## VPd, (001) film, about 12 Å thick, with Ni for the outermost Pd
HSE06 hybrid DFT results
DOS near E_F (about ±0.2 eV): 0.918 states/eV per atom